Calculated properties

revPBE+D3(BJ) predicts that a cubic LuH2(110) slab (10.6-Å-thick slab) has a density of states within about 0.2 eV of the Fermi level of 0.236 states/eV per atom.
DFT-LDA gives a sheet of SnGeSe4 in P2/m (N = 2 layers) (remark: doubtful) a density of states within about 0.2 eV of the Fermi level of 0.149 states/eV per atom.